When an In atom (bonded to 3 C, and to O of the surface) of intact adsorbed InMe3 on (111)-oriented TiN with O on every N site of the next growth layer and H attached to one of every three such O atoms (surface concentration Γ = 1.08 nm⁻²) is calculated with PBEsol ΔSCF on r2SCAN+rVV10 geometries (remark: not checked against measurements; an idealized termination; the hole is probably overscreened in this small cell), the core-level In 3d5/2 binding-energy shift (relative to In bonded to 3 C in gaseous InMe3, after adding the adsorbate-free surface's work function) is -2.62 eV.
We ran one-shot HSE06 on r2SCAN+rVV10 orbitals and geometries on a free-standing (101) film of 6 cation layers cut from tetragonal (P42/nmc) ZrO2 (indexed on a 3.6 × 3.6 × 5.2 Å cell, bare, doped with 1 Ge for Zr per 45 Å² cell, dopants in the second cation layer) (remark: not checked against measurements; the k-mesh can miss a band edge) and found that its ionization energy (IE) on the side nearer the dopant atoms is 7.67 eV, its ionisation potential of the surface furthest from the dopants is 7.88 eV, its electron affinity of the surface near the dopants is 2.17 eV, its electron affinity Eea of the film face away from the dopants is 2.39 eV and its calculated band gap Eg (counting any surface states) is 5.49 eV.
When gaseous Hacac (name: acetylacetone (enol)) is calculated with binary-encounter-Bethe (BEB) theory on Hartree-Fock orbitals with an ωB97M-V threshold (remark: not checked against measurements), the electron-impact TICS at 10 eV is 0.145 Å², the electron-impact TICS at 12 eV is 0.491 Å², the electron-impact TICS at 15 eV is 1.18 Å², the electron-impact TICS at 20 eV is 3.64 Å², the electron-impact TICS at 30 eV is 8.05 Å² and the electron-impact TICS at 50 eV is 12.3 Å².
We ran B2GP-PLYP-D3(BJ)//ωB97X-D3(BJ) on the gas-phase dissociative ionization e⁻ + InMe2(SH) → InMe2⁺ + SH + 2 e⁻ (remark: not checked against measurements) and found that its thermochemical threshold Eth(0 K) is 9.18 eV.